Relaxed structures from a DFT study of interstitial H near the interface of Al2O3 on 4H-SiC(0001)

They can include metastable forms and reference structures, such as a clean host or a free molecule. Learned potentials proposed many of the starting structures, and made any amorphous part.

A periodic cell (Al50C75H5O81Si75, net moment 1 μB), relaxed in r2SCAN:
286
Lattice="11.0974 0 0 -0.4268 11.0892 0 0.2194 0.2714 24.2736" pbc="T T T"
C 8.16 0.779 0.118
C -0.375 11.084 0.143
C 10.303 3.051 0.193
C 7.298 3.737 0.217
C 4.277 4.432 0.19
C 6.482 6.655 0.234
C 0.425 8.167 0.171
C 5.573 9.621 0.183
C 5.161 1.506 0.32
C 3.419 7.504 0.268
C 8.681 8.882 0.264
C 2.582 10.463 0.279
C 2.209 2.311 0.359
C 1.28 5.199 0.351
C 9.447 5.958 0.419
Si 6.464 0.255 0.811
Si 0.436 1.819 0.819
Si 8.584 2.51 0.787
Si 4.729 6.181 0.771
Si 1.692 6.984 0.84
Si 6.852 8.399 0.823
Si 5.595 3.26 0.85
Si 7.72 5.437 0.906
Si 3.909 9.191 0.902
Si 0.873 9.844 0.853
Si 8.959 10.692 0.864
Si 3.48 1.053 0.988
Si 2.628 4.035 0.996
Si 10.694 4.716 1.031
Si 9.924 7.667 0.991
C 6.457 0.284 2.728
C 0.475 1.762 2.726
C 8.587 2.506 2.719
C 4.725 6.214 2.708
C 6.892 8.427 2.727
C 0.899 9.903 2.75
C 9.013 10.649 2.741
C 3.464 1.042 2.827
C 5.592 3.255 2.754
C 2.607 4.005 2.84
C 7.722 5.457 2.789
C 1.74 6.945 2.757
C 9.876 7.684 2.841
C 3.88 9.19 2.775
C 10.707 4.716 2.864
Si 1.746 0.533 3.402
Si 9.857 1.29 3.385
Si 6.88 2.016 3.37
Si 3.903 2.773 3.437
Si 0.899 3.485 3.438
Si 8.986 4.22 3.429
Si 6.007 4.983 3.392
Si 3.035 5.741 3.412
Si 8.152 7.187 3.411
Si 5.169 7.933 3.37
Si 2.175 8.67 3.401
Si 10.293 9.418 3.411
Si 7.299 10.151 3.384
Si 4.332 10.895 3.418
Si 0.055 6.454 3.455
C 1.751 0.54 5.293
C 9.865 1.288 5.283
C 6.876 2.018 5.275
C 3.895 2.764 5.316
C 0.904 3.488 5.317
C 9 4.232 5.313
C 6.013 4.986 5.288
C 3.037 5.728 5.304
C 0.053 6.454 5.33
C 8.152 7.199 5.299
C 5.169 7.937 5.275
C 2.18 8.673 5.296
C 10.293 9.425 5.297
C 7.305 10.152 5.279
C 4.32 10.894 5.302
Si 6.453 0.294 5.92
Si 3.461 1.036 5.928
Si 0.475 1.767 5.934
Si 8.575 2.51 5.927
Si 5.606 3.26 5.924
Si 2.613 3.998 5.936
Si 10.715 4.725 5.942
Si 7.722 5.474 5.926
Si 4.743 6.218 5.93
Si 1.759 6.951 5.945
Si 9.862 7.696 5.928
Si 6.872 8.43 5.924
Si 3.89 9.168 5.928
Si 0.903 9.905 5.931
Si 9.009 10.652 5.92
C 6.444 0.291 7.802
C 3.461 1.039 7.809
C 0.48 1.769 7.816
C 8.573 2.511 7.812
C 5.61 3.265 7.807
C 2.614 3.997 7.819
C 10.719 4.728 7.821
C 7.734 5.482 7.804
C 4.746 6.221 7.817
C 1.76 6.946 7.826
C 9.865 7.702 7.802
C 6.87 8.433 7.809
C 3.886 9.171 7.822
C 0.909 9.9 7.814
C 9.007 10.655 7.802
Si 8.14 0.784 8.446
Si 5.175 1.536 8.431
Si 10.284 2.995 8.439
Si 4.325 4.493 8.444
Si 9.44 5.982 8.444
Si 8.578 8.928 8.444
Si 10.723 11.127 8.441
Si 2.191 2.272 8.453
Si 7.314 3.773 8.457
Si 1.331 5.221 8.463
Si 6.459 6.705 8.461
Si 3.463 7.447 8.466
Si 0.475 8.172 8.454
Si 5.594 9.658 8.468
Si 2.608 10.411 8.463
C 8.117 0.78 10.34
C 5.175 1.552 10.301
C 10.273 2.984 10.317
C 4.328 4.489 10.337
C 9.459 5.999 10.312
C 6.467 6.704 10.344
C 0.485 8.161 10.343
C 8.575 8.938 10.32
C 10.728 11.115 10.323
C 2.197 2.283 10.362
C 7.326 3.796 10.366
C 1.332 5.207 10.365
C 3.454 7.444 10.365
C 5.583 9.653 10.372
C 2.607 10.427 10.37
Si 0.475 1.761 10.914
Si 8.557 2.503 10.904
Si 5.626 3.27 10.919
Si 10.694 4.726 10.941
Si 8.998 10.656 10.921
Si 6.4 0.293 10.99
Si 3.487 1.074 10.975
Si 2.624 4.007 10.96
Si 7.789 5.541 11.036
Si 4.766 6.22 10.956
Si 1.75 6.921 10.986
Si 9.861 7.721 10.965
Si 6.876 8.423 11.006
Si 3.874 9.168 10.976
Si 0.902 9.877 10.964
H 0.501 1.717 12.389
H 4.742 6.192 12.446
O 10.6 4.669 12.523
O 6.162 0.343 12.615
O 8.444 2.449 12.561
O 5.627 3.218 12.588
O 2.778 4.033 12.638
O 1.825 6.877 12.65
O 9.761 7.894 12.614
O 6.922 8.293 12.603
O 3.742 9.269 12.629
O 0.869 9.661 12.604
O 9.08 10.743 12.553
O 3.632 1.185 12.653
O 8.008 5.71 12.661
Al 4.219 10.85 13.49
Al 4.046 2.958 13.564
Al 8.129 7.429 13.562
Al 9.387 4.125 13.673
Al 2.005 8.519 13.71
Al 10.183 9.444 13.708
Al 9.577 1.06 13.77
Al 6.92 2.384 13.762
Al 2.527 5.444 13.958
O 10.34 2.636 14.15
O 10.471 11.127 14.436
O 7.962 1.037 14.594
O 5.175 2.022 14.644
O 7.76 3.785 14.584
O 8.734 8.879 14.622
O 2.697 10.172 14.623
O 3.942 4.444 14.726
O 2.865 7.12 14.748
O 0.484 8.828 14.836
O 2.011 1.671 14.971
O 1.259 4.554 15.001
O 9.772 5.289 15.02
Al 1.045 11.059 15.004
Al 0.685 2.79 15.142
O 5.12 10.542 15.146
O 7.59 6.827 15.225
Al 7.934 5.155 15.71
Al 6.7 11.179 15.768
Al 0.123 5.515 16.004
Al 3.809 9.668 16.094
Al 4.789 1.412 16.242
Al 8.145 8.36 16.221
Al 4.464 4.457 16.41
Al 2.841 7.217 16.509
O 10.877 2.371 16.676
O 6.258 4.441 16.748
O 0.986 6.905 16.654
Al 0.374 8.641 16.68
O 7.311 9.929 16.817
O 0.482 10.711 16.772
O 6.457 1.41 16.906
O 4.522 8.076 16.858
O 2.29 8.95 16.877
O 3.475 11.188 17.029
O 4.132 2.832 17.133
O 9.693 8.419 17.186
O 8.917 5.069 17.264
O 3.27 5.578 17.264
Al 6.809 3.007 17.721
O 0.349 4.705 17.665
O 7.285 7.4 17.72
Al 11.155 0.976 17.814
Al 10.03 3.579 17.763
Al 1.925 10.589 17.874
Al 5.665 7.885 18.222
O 9.472 0.324 18.28
O 8.46 2.843 18.29
O 1.881 1.247 18.356
Al 1.893 5.202 18.409
Al 8.565 6.371 18.366
Al 3.333 2.202 18.573
Al 7.366 10.452 18.597
O 0.555 8.931 18.659
O 5.657 9.58 18.887
Al 9.919 8.778 19.036
O 10.684 2.494 19.19
O 2.431 3.628 19.224
O 2.71 10.035 19.328
O 6.052 3.486 19.364
O 9.823 7.031 19.404
O 4.579 1.221 19.496
Al 9.02 1.578 19.473
O 5.35 6.509 19.53
O 7.277 0.883 19.645
O 8.237 9.254 19.582
Al 4.356 10.504 19.641
H -0.1 11.175 19.589
O 1.735 6.454 19.693
O 8.062 5.439 19.785
Al 1.826 8.443 19.814
Al 6.391 5.118 19.961
Al 1.08 2.786 20.075
Al 5.947 2.034 20.442
O 3.412 8.185 20.602
Al 9.413 6.196 20.939
O 10.165 9.448 21.041
O 1.605 1.437 21.143
O 0.657 4.156 21.134
Al 4.418 6.921 21.057
O 9.619 1.108 21.184
Al 10.795 11.234 21.216
Al 1.499 5.787 21.4
Al 8.451 9.123 21.382
O 4.509 10.372 21.44
O 1.375 9.128 21.496
O 4.5 2.589 21.635
O 3.432 5.495 21.62
O 11.018 6.799 21.732
O 8.271 7.336 21.708
O 7.237 2.345 21.811
O 6.4 5.137 21.816
O 5.731 7.894 21.87
O 9.241 4.649 22.018
Al 3.027 9.37 22.025
O 7.268 10.338 21.97
Al 3.088 1.475 22.113
Al 8.283 0.921 22.359
Al 7.639 3.948 22.524
Al -0.029 8.513 22.456
Al 5.738 9.613 22.481
Al 3.99 4.094 22.615
Al 6.861 6.773 22.578
Al 10.853 4.16 22.692
O 2.742 10.982 23.049
O -0.202 11.173 23.042
O 3.524 8.078 23.12
O 2.67 2.829 23.19
O 1.229 5.205 23.199
O 9.265 9.062 23.18
H 5.366 1.775 23.5
H 9.722 6.285 23.606

A periodic cell (Al50C75H5O81Si75, charge -1), relaxed in r2SCAN:
286
Lattice="11.0974 0 0 -0.4268 11.0892 0 0.2194 0.2714 24.2736" pbc="T T T"
C 8.163 0.783 0.132
C 0.056 0.097 0.219
C 10.319 3.075 0.219
C 7.31 3.742 0.217
C 4.294 4.457 0.196
C 6.477 6.658 0.233
C 0.421 8.198 0.181
C 5.572 9.623 0.201
C 5.179 1.514 0.341
C 2.245 2.341 0.343
C 3.421 7.527 0.289
C 8.661 8.911 0.27
C 2.589 10.488 0.271
C 1.289 5.229 0.364
C 9.45 5.975 0.425
Si 6.479 0.256 0.821
Si 0.473 1.838 0.834
Si 8.601 2.512 0.787
Si 4.735 6.199 0.779
Si 1.689 7.014 0.848
Si 6.881 8.401 0.802
Si 0.865 9.9 0.834
Si 9.002 10.682 0.837
Si 5.608 3.274 0.855
Si 7.723 5.445 0.903
Si 3.91 9.216 0.914
Si 3.487 1.074 0.988
Si 2.641 4.057 0.986
Si 10.7 4.735 1.042
Si 9.905 7.697 0.98
C 6.463 0.294 2.74
C 8.592 2.519 2.726
C 4.728 6.231 2.718
C 6.896 8.437 2.724
C 0.904 9.926 2.748
C 9.022 10.668 2.745
C 3.469 1.058 2.832
C 0.492 1.801 2.75
C 5.597 3.27 2.762
C 2.612 4.025 2.84
C 7.724 5.47 2.792
C 1.74 6.966 2.766
C 9.873 7.703 2.839
C 3.881 9.207 2.789
C 10.71 4.738 2.877
Si 1.748 0.556 3.404
Si 9.868 1.303 3.381
Si 6.886 2.027 3.371
Si 3.904 2.79 3.436
Si 0.905 3.508 3.447
Si 8.989 4.232 3.43
Si 6.009 4.998 3.395
Si 3.036 5.76 3.412
Si 8.152 7.203 3.409
Si 5.175 7.95 3.368
Si 2.173 8.693 3.401
Si 10.294 9.44 3.406
Si 7.313 10.161 3.378
Si 4.336 10.911 3.422
Si 0.052 6.476 3.455
C 1.748 0.554 5.3
C 9.862 1.302 5.289
C 6.872 2.031 5.282
C 3.891 2.779 5.321
C 0.902 3.508 5.329
C 8.996 4.245 5.319
C 6.009 4.998 5.295
C 3.033 5.743 5.31
C 0.048 6.471 5.334
C 8.147 7.209 5.304
C 5.166 7.949 5.28
C 2.175 8.688 5.301
C 10.29 9.438 5.299
C 7.303 10.162 5.282
C 4.317 10.907 5.309
Si 6.45 0.305 5.92
Si 3.457 1.048 5.929
Si 0.47 1.783 5.934
Si 8.57 2.522 5.93
Si 5.601 3.271 5.928
Si 2.609 4.013 5.941
Si 10.71 4.741 5.944
Si 7.718 5.485 5.931
Si 4.739 6.23 5.933
Si 1.753 6.965 5.946
Si 9.856 7.71 5.928
Si 6.868 8.442 5.925
Si 3.886 9.179 5.927
Si 0.898 9.918 5.929
Si 9.005 10.665 5.917
C 6.435 0.301 7.806
C 3.452 1.048 7.813
C 0.469 1.78 7.82
C 8.559 2.524 7.821
C 5.597 3.274 7.816
C 2.605 4.008 7.829
C 10.707 4.739 7.828
C 7.722 5.489 7.815
C 4.736 6.227 7.825
C 1.75 6.954 7.832
C 9.853 7.71 7.806
C 6.86 8.441 7.815
C 3.879 9.179 7.823
C 0.897 9.909 7.814
C 8.997 10.665 7.804
Si 8.13 0.793 8.445
Si 5.163 1.545 8.436
Si 10.271 3.006 8.442
Si 9.427 5.99 8.45
Si 8.567 8.938 8.444
Si 10.712 11.137 8.44
Si 2.179 2.281 8.453
Si 7.294 3.779 8.472
Si 4.315 4.499 8.459
Si 1.318 5.228 8.468
Si 6.446 6.714 8.466
Si 3.454 7.455 8.467
Si 0.462 8.181 8.454
Si 5.585 9.669 8.47
Si 2.598 10.415 8.456
C 8.105 0.786 10.339
C 5.155 1.554 10.306
C 10.253 2.991 10.321
C 9.438 6.004 10.32
C 0.466 8.166 10.344
C 8.559 8.944 10.321
C 10.712 11.121 10.324
C 2.18 2.285 10.362
C 7.292 3.796 10.394
C 4.308 4.492 10.359
C 1.311 5.209 10.374
C 6.449 6.708 10.352
C 3.442 7.45 10.366
C 5.572 9.665 10.38
C 2.591 10.422 10.356
Si 0.457 1.767 10.911
Si 8.536 2.506 10.908
Si 8.982 10.661 10.922
Si 6.39 0.308 10.992
Si 3.465 1.06 10.959
Si 5.586 3.263 10.974
Si 2.603 4.006 10.972
Si 10.67 4.73 10.953
Si 7.767 5.543 11.044
Si 4.746 6.225 10.965
Si 1.734 6.926 10.978
Si 9.842 7.725 10.966
Si 6.861 8.429 11.007
Si 3.862 9.175 10.979
Si 0.89 9.882 10.957
H 0.479 1.728 12.385
O 10.546 4.662 12.534
H 4.719 6.201 12.457
O 6.175 0.399 12.626
O 3.585 1.129 12.629
O 8.412 2.439 12.564
O 5.537 3.155 12.645
O 1.809 6.882 12.636
O 9.736 7.896 12.616
O 6.905 8.294 12.603
O 3.745 9.278 12.626
O 0.87 9.678 12.598
O 9.058 10.742 12.554
O 2.731 4.011 12.652
O 7.984 5.701 12.675
Al 4.245 10.862 13.528
Al 3.866 2.809 13.65
Al 8.102 7.436 13.571
Al 6.863 2.32 13.736
Al 9.3 4.128 13.666
Al 1.993 8.493 13.687
Al 10.181 9.431 13.706
Al 9.553 1.053 13.768
Al 2.534 5.414 13.96
O 10.286 2.644 14.155
O 10.508 11.143 14.39
O 7.94 1.015 14.605
O 7.678 3.757 14.577
O 8.706 8.904 14.621
O 2.698 10.181 14.603
O 5.016 1.817 14.678
O 2.879 7.09 14.72
O 2.05 1.783 14.793
O 3.854 4.326 14.792
O 0.457 8.715 14.774
Al 1.118 11.136 14.873
O 1.199 4.601 14.953
O 9.682 5.284 15.032
Al 0.672 2.852 15.065
O 5.195 10.341 15.084
O 7.553 6.839 15.228
Al 7.825 5.137 15.716
Al 6.647 11.161 15.769
Al 0.059 5.559 15.943
Al 3.851 9.602 16.052
Al 8.132 8.381 16.223
Al 4.699 1.44 16.383
Al 4.361 4.374 16.492
Al 2.849 7.182 16.481
O 10.973 2.389 16.635
O 0.983 6.895 16.648
Al 0.383 8.642 16.615
O 0.601 10.695 16.593
O 6.173 4.383 16.723
O 4.537 7.999 16.821
O 2.317 8.895 16.836
O 6.401 1.392 16.877
O 7.348 10.001 16.889
O 3.528 11.082 17.018
O 9.7 8.449 17.134
O 4.045 2.79 17.313
O 8.744 5.002 17.296
O 3.214 5.577 17.253
Al 0.244 0.951 17.599
O 0.179 4.79 17.586
Al 6.861 2.971 17.663
Al 10.005 3.545 17.739
O 7.287 7.427 17.713
Al 1.958 10.493 17.835
O 8.527 2.577 18.064
Al 5.63 7.781 18.199
O 1.885 1.123 18.297
Al 1.743 5.264 18.325
Al 8.606 6.413 18.349
O 9.615 11.194 18.496
O 0.563 9.065 18.609
Al 7.131 10.313 18.671
Al 3.231 2.176 18.894
O 5.551 9.472 18.893
O 2.205 3.707 19.026
Al 9.879 9.006 18.97
O 10.626 2.608 19.232
O 6.215 3.466 19.334
O 2.703 10.011 19.34
Al 9.168 1.432 19.398
O 9.804 7.178 19.386
O 4.747 1.18 19.489
O 5.361 6.452 19.507
O 7.389 0.8 19.55
O 8.158 9.262 19.598
O 1.654 6.477 19.67
Al 4.323 10.485 19.664
O 8.125 5.474 19.78
Al 1.771 8.441 19.824
Al 6.463 5.102 19.956
Al 1.064 2.795 20.102
H 0.799 0.782 20.404
Al 6.072 2.031 20.417
O 2.543 1.936 20.643
O 3.362 8.14 20.617
Al 9.428 6.248 20.911
Al 4.415 6.897 21.024
O 10.139 9.489 20.968
O 9.509 1.026 21.189
O 0.669 4.128 21.199
Al 1.508 5.763 21.386
Al 8.432 9.114 21.398
O 4.498 10.33 21.439
Al 10.566 11.176 21.442
O 1.342 9.094 21.522
O 3.442 5.474 21.591
O 4.784 2.66 21.722
O 11.012 6.791 21.725
O 8.267 7.34 21.72
O 7.323 2.337 21.778
O 6.434 5.126 21.8
O 5.719 7.853 21.851
O 9.251 4.681 22.026
Al 2.994 9.37 22.034
O 7.216 10.305 21.988
Al 3.373 1.526 22.088
Al 8.23 0.891 22.399
Al 7.674 3.939 22.52
Al -0.045 8.475 22.482
Al 5.696 9.561 22.512
Al 4.065 4.11 22.612
Al 6.863 6.756 22.58
Al 10.848 4.192 22.727
O 2.802 11.013 23.029
O 0.381 0.416 23.055
O 3.559 8.124 23.144
O 9.326 9.139 23.128
O 2.747 2.809 23.162
O 1.239 5.24 23.213
H 5.415 1.797 23.522
H 9.715 6.285 23.611

A periodic cell (Al50C75H5O81Si75, charge -1), relaxed in r2SCAN:
286
Lattice="11.0974 0 0 -0.4268 11.0892 0 0.2194 0.2714 24.2736" pbc="T T T"
C 8.169 0.773 0.108
C 10.321 3.056 0.211
C 7.306 3.724 0.211
C 4.27 4.413 0.151
C 6.489 6.636 0.232
C 0.439 8.182 0.205
C 5.582 9.594 0.208
C 0.104 0.068 0.262
C 5.166 1.482 0.294
C 2.231 2.283 0.318
C 3.434 7.48 0.288
C 8.684 8.904 0.255
C 1.286 5.204 0.377
C 9.457 5.956 0.429
C 2.594 10.393 0.397
Si 6.475 0.237 0.796
Si 8.596 2.499 0.776
Si 5.591 3.241 0.812
Si 4.737 6.153 0.754
Si 6.893 8.377 0.794
Si 9.011 10.669 0.813
Si 0.469 1.828 0.863
Si 7.725 5.423 0.9
Si 1.706 6.984 0.862
Si 3.929 9.158 0.949
Si 0.88 9.848 0.928
Si 3.497 1.026 0.982
Si 2.641 4.015 0.962
Si 9.915 7.677 0.977
Si 10.702 4.715 1.05
C 6.465 0.276 2.722
C 8.596 2.499 2.719
C 5.597 3.243 2.737
C 4.736 6.198 2.706
C 6.91 8.415 2.719
C 9.033 10.654 2.73
C 3.473 1.036 2.833
C 0.494 1.782 2.763
C 2.614 3.993 2.824
C 7.729 5.447 2.79
C 1.747 6.943 2.776
C 9.877 7.684 2.838
C 3.896 9.168 2.813
C 0.898 9.896 2.806
C 10.713 4.717 2.882
Si 1.756 0.536 3.417
Si 9.868 1.285 3.381
Si 6.887 2.008 3.355
Si 3.91 2.765 3.427
Si 0.911 3.49 3.449
Si 8.991 4.211 3.428
Si 6.014 4.968 3.38
Si 3.045 5.73 3.402
Si 8.159 7.179 3.406
Si 5.189 7.917 3.369
Si 2.184 8.663 3.423
Si 10.289 9.418 3.422
Si 7.319 10.144 3.362
Si 4.342 10.886 3.417
Si 0.057 6.456 3.456
C 1.755 0.537 5.307
C 9.868 1.283 5.288
C 6.879 2.012 5.271
C 3.899 2.76 5.315
C 0.91 3.49 5.329
C 9.003 4.225 5.317
C 6.018 4.975 5.285
C 3.041 5.72 5.303
C 0.053 6.453 5.335
C 8.156 7.189 5.301
C 5.179 7.924 5.279
C 2.184 8.666 5.314
C 10.289 9.418 5.309
C 7.31 10.144 5.271
C 4.325 10.887 5.304
Si 6.459 0.287 5.91
Si 3.467 1.031 5.924
Si 0.477 1.766 5.934
Si 8.576 2.504 5.924
Si 5.61 3.252 5.918
Si 2.619 3.993 5.936
Si 10.717 4.723 5.942
Si 7.724 5.465 5.925
Si 4.749 6.207 5.925
Si 1.762 6.943 5.945
Si 9.862 7.69 5.931
Si 6.879 8.423 5.918
Si 3.899 9.158 5.923
Si 0.903 9.899 5.931
Si 9.008 10.648 5.918
C 6.447 0.285 7.798
C 3.463 1.032 7.807
C 0.478 1.765 7.818
C 8.569 2.508 7.816
C 5.61 3.258 7.808
C 2.615 3.991 7.823
C 10.716 4.724 7.826
C 7.732 5.474 7.81
C 4.747 6.21 7.817
C 1.759 6.936 7.829
C 9.863 7.694 7.808
C 6.872 8.426 7.809
C 3.89 9.162 7.818
C 0.906 9.893 7.815
C 9.005 10.65 7.804
Si 8.139 0.779 8.441
Si 5.176 1.53 8.425
Si 2.19 2.265 8.446
Si 10.281 2.991 8.439
Si 4.326 4.483 8.446
Si 9.437 5.975 8.448
Si 8.577 8.923 8.443
Si 2.609 10.4 8.449
Si 10.721 11.123 8.437
Si 7.308 3.766 8.463
Si 1.328 5.212 8.462
Si 6.457 6.699 8.459
Si 3.465 7.438 8.458
Si 0.473 8.165 8.452
Si 5.596 9.653 8.46
C 8.116 0.776 10.336
C 5.171 1.543 10.294
C 10.266 2.98 10.32
C 4.321 4.479 10.342
C 9.451 5.994 10.32
C 6.461 6.697 10.347
C 0.479 8.154 10.345
C 8.57 8.933 10.32
C 2.606 10.411 10.349
C 10.723 11.11 10.32
C 2.193 2.271 10.354
C 7.311 3.789 10.384
C 1.322 5.197 10.367
C 3.453 7.434 10.355
C 5.583 9.649 10.365
Si 0.47 1.756 10.905
Si 8.549 2.497 10.905
Si 5.607 3.255 10.945
Si 10.683 4.721 10.95
Si 0.904 9.874 10.948
Si 8.993 10.652 10.918
Si 6.401 0.291 10.98
Si 3.482 1.052 10.95
Si 2.616 3.994 10.953
Si 7.78 5.536 11.044
Si 4.758 6.211 10.954
Si 1.748 6.913 10.971
Si 9.853 7.717 10.967
Si 6.87 8.419 11.001
Si 3.875 9.158 10.961
H 0.494 1.719 12.38
H 4.724 6.184 12.446
O 10.568 4.663 12.533
O 6.179 0.358 12.608
O 3.612 1.129 12.619
O 8.433 2.434 12.564
O 5.57 3.172 12.615
O 2.747 4.009 12.631
O 1.83 6.87 12.634
O 9.746 7.9 12.618
O 6.908 8.293 12.599
O 3.757 9.251 12.609
O 0.884 9.68 12.589
O 9.072 10.742 12.55
O 8 5.71 12.674
Al 4.257 10.829 13.491
Al 3.919 2.85 13.599
Al 8.114 7.451 13.57
Al 6.882 2.357 13.748
Al 9.336 4.132 13.677
Al 2.005 8.502 13.683
Al 10.183 9.45 13.698
Al 9.561 1.066 13.759
Al 2.552 5.444 13.927
O 10.312 2.646 14.164
O 10.521 11.158 14.382
O 7.947 1.032 14.597
O 5.075 1.893 14.636
O 7.716 3.78 14.575
O 8.706 8.931 14.617
O 2.711 10.178 14.571
O 3.897 4.384 14.734
O 2.889 7.107 14.723
O 2.081 1.783 14.788
O 0.462 8.746 14.764
Al 1.138 11.142 14.846
O 1.242 4.611 14.937
Al 0.714 2.863 15.048
O 9.732 5.259 15.06
O 5.188 10.375 15.083
O 7.597 6.854 15.236
Al 7.864 5.159 15.726
Al 6.65 11.189 15.767
Al 0.119 5.556 15.955
Al 3.847 9.626 16.049
Al 8.138 8.421 16.228
Al 4.691 1.458 16.296
Al 4.405 4.429 16.424
Al 2.846 7.197 16.487
O 11.053 2.429 16.647
O 0.979 6.927 16.629
Al 0.389 8.659 16.597
O 0.634 10.741 16.579
O 6.205 4.406 16.667
O 6.365 1.406 16.844
O 4.529 8.021 16.845
O 2.312 8.915 16.8
O 7.36 10.042 16.891
O 3.477 11.141 16.958
O 9.711 8.516 17.137
O 4.01 2.837 17.192
O 8.801 5.082 17.319
O 3.226 5.568 17.26
Al 0.299 0.972 17.564
Al 6.876 2.972 17.602
O 0.284 4.772 17.601
Al 9.993 3.611 17.684
O 7.278 7.485 17.724
O 8.549 2.554 17.846
Al 1.969 10.483 17.831
Al 5.612 7.826 18.247
O 1.897 1.119 18.395
Al 1.82 5.236 18.391
Al 8.62 6.501 18.369
O 0.596 9.122 18.598
O 9.737 11.29 18.572
Al 3.275 2.195 18.705
Al 7.1 10.336 18.676
O 5.53 9.529 18.921
Al 9.913 9.099 18.965
O 10.456 2.793 19.245
O 6.318 3.529 19.24
O 2.268 3.62 19.196
Al 9.108 1.506 19.318
O 2.781 9.966 19.268
O 4.705 1.275 19.413
O 9.83 7.268 19.404
O 7.409 0.841 19.47
O 5.35 6.484 19.537
O 8.194 9.332 19.586
O 1.669 6.506 19.651
O 8.137 5.567 19.79
Al 1.814 8.475 19.815
Al 4.313 10.574 19.751
Al 6.474 5.142 19.966
Al 0.853 2.973 20.091
Al 5.896 2.244 20.43
O 3.364 8.141 20.646
Al 9.444 6.316 20.921
O 10.183 9.699 20.943
O 1.047 1.509 21.001
H 3.251 0.729 21.096
Al 4.416 6.914 21.097
O 9.46 1.154 21.184
O 0.612 4.317 21.163
Al 10.945 0.293 21.426
O 4.719 3.132 21.366
Al 1.505 5.89 21.419
Al 8.491 9.203 21.385
O 1.37 9.154 21.502
O 4.545 10.285 21.482
O 3.347 5.564 21.649
O 11.027 6.898 21.743
O 8.319 7.44 21.739
O 7.209 2.373 21.778
O 6.513 5.217 21.795
O 5.748 7.87 21.872
O 9.236 4.73 22.04
O 7.241 10.343 21.979
Al 3.036 9.363 22.063
Al 2.304 1.082 22.285
Al 8.151 0.951 22.363
Al 7.64 3.976 22.513
Al 3.919 4.076 22.539
Al 0.009 8.564 22.506
Al 5.744 9.566 22.52
Al 6.921 6.801 22.576
Al 10.827 4.24 22.729
O 0.591 0.429 23.066
O 2.669 2.681 23.095
O 3.544 8.048 23.141
O 9.395 9.236 23.114
O 1.213 5.25 23.227
O 2.727 10.807 23.206
H 5.294 1.743 23.472
H 9.725 6.281 23.615
